Computed values

Task: estimate the MACE-MPA-0 (machine-learned potential) result for Au2BiSn in P-6m2.
Answer: elastic constant C44 16.18 GPa, Poisson's ratio (Hill average) 0.414, longitudinal speed of sound in a polycrystal 2.655 km/s, transverse speed of sound in a polycrystal 1.014 km/s and elastic Debye temperature 116.9 K